Within r2SCAN, an O atom (bonded to 2 In and 1 Ga; to 2 In and 2 Ga without the defect; 1.74 Å from the defect) at an O vacancy (charge +2; the missing O was bonded to 2 In, 1 Ga and 1 Zn; nearest metals In at 2.3 Å, In at 2.3 Å, Ga at 2.3 Å, Zn at 2.4 Å and Ga at 3.6 Å) in a-In–Ga–Zn–O with cation ratio In:Ga:Zn = 3:2:1 (remark: such values missed their lab check; a learned potential made the glass; includes a lasting rearrangement of the glass) is found to have a ¹⁷O quadrupole coupling constant (C_Q) of 4.88 MHz and a quadrupolar asymmetry parameter ηQ of 0.18.